{"formula": "monoclinic Cu2MgSiSeS3", "sg": "Cm, monoclinic", "case": "N incorporated on the S sublattice (N_S), at (0.89, 0, 0.73), Wyckoff 2a", "xc": "r²SCAN with HSE06 band edges", "remark": "further charges may be stable", "unpaired electrons (charge 0)": 1, "unpaired electrons (charge -1)": 0.00}
{"formula": "YbCu4Cd", "sg": "F-43m", "case": "(111) surface, ending in half a plane of Cd over 3 Cu", "xc": "r2SCAN", "work function [eV]": 3.90}
{"formula": "HfZrO4", "sg": "Pc", "case": "vacancy of Zr next to interstitial H, an ordered alloy", "xc": "r2SCAN", "remark": "v_Zr–H_i(-5) may not be converged", "metastable transition level above valence band (-4/-5) [eV]": 3.48}
{"formula": "zinc-blende CdTe", "sg": "F-43m", "case": "Cr on Cd's site", "xc": "HSE06", "zero phonon line (hole capture at charge -1) [eV]": 1.33, "relaxation energy (hole capture at charge -1) [eV]": 0.16, "mean phonon energy (hole capture at charge -1) [meV]": 17, "lower bound on the Huang Rhys factor (hole capture at charge -1)": 9.3, "classical barrier to nonradiative capture (hole capture at charge -1) [eV]": 2.23, "emission peak if radiative (hole capture at charge -1) [eV]": 1.18}
{"formula": "orthorhombic SrLaAuSe2S", "sg": "Cmcm, orthorhombic", "case": "S vacancy defect (Vac_S)", "xc": "r²SCAN+rVV10 with HSE06 band edges", "remark": "further charges may be stable", "emission width at 300 K (electron capture at charge +2) [eV]": 0.39}
{"formula": "cuprite cuprous oxide", "case": "H–Mg defect pair (H_i–Mg_Cu)", "xc": "HSE06", "remark": "the host may rearrange around Mg_Cu–H_i(0)", "binding energy (positive if they attract) (Fermi level at mid-gap) [eV]": 1.48, "binding energy (positive if they attract) (between neutral defects) [eV]": 2.03}
{"formula": "corundum alumina", "case": "interstitial F diffusion, 1+ charge state", "xc": "CCSD(T) embedded in RPA+", "remark": "At the highest saddle the closed shell isn't the lowest electronic state; The program warned of gap_may_close; A doubles amplitude reaches 0.22, so one determinant may be a poor start; this method missed its lab check", "migration barrier (within the (0 0 1) plane) [eV]": 2.37}
{"formula": "monoclinic ordered CuGaTe0.5S1.5", "sg": "C2, monoclinic", "case": "Cu vacancy defect (Vac_Cu)", "xc": "r²SCAN with HSE06 band edges", "transition level above valence band (0/-1) [eV]": 0.05, "transition level below conduction band (0/-1) [eV]": 1.72}
{"formula": "monoclinic Zr(C2O4)(OH)2", "sg": "C2/c, monoclinic", "case": "(110) slab, outermost layer O, subsurface CH", "xc": "r2SCAN", "tensile surface stress averaged over directions [N/m]": -0.8}
{"formula": "orthorhombic Ba2Nd2Co4O11", "sg": "Pmmm, orthorhombic", "case": "(001) slab, outermost layer Co2O3, subsurface 2 O, from the bulk band edges", "xc": "r2SCAN", "remark": "4f levels left out", "ionization energy [eV]": 5.52}
{"formula": "orthorhombic tin(II) oxide carbodiimide", "sg": "Pccn, orthorhombic", "case": "O vacancy defect (Vac_O), in equilibrium with the host's decomposition products", "xc": "r²SCAN with HSE06 band edges", "remark": "further charges may be stable", "formation energy with Fermi level in mid gap [eV]": 1.45}
{"formula": "rhombohedral Ba3Sc4O9", "sg": "R-3m, rhombohedral", "case": "O vacancy defect (Vac_O), Wyckoff site 18h, x = 0.16, y = 0.84, z = 0.78", "xc": "DD-RSH-CAM", "remark": "further charges may be stable", "transition level above valence band (+2/+1) [eV]": 4.08, "transition level below conduction band (+2/+1) [eV]": 2.03, "transition level above valence band (+1/0) [eV]": 4.68, "transition level below conduction band (+1/0) [eV]": 1.42}